Q: What does r²SCAN on HSE06 geometries give for carbon replacing boron in h-BN (P6₃/mmc, hexagonal) (at the measured lattice, charge 0, spin 1/2, about C3v symmetry, nucleus: B with 3 N at 1.44 to 1.45 Å, 4.33 Å from the atom with the most spin, mean of 3 alike) (remark: in a test radical the isotropic part was over 25% off the all-electron value)?
A: The ¹¹B isotropic HFCC is 1.21 MHz and the dipolar hyperfine coupling T of ¹¹B (A∥ = a_iso + 2T) is -0.39 MHz.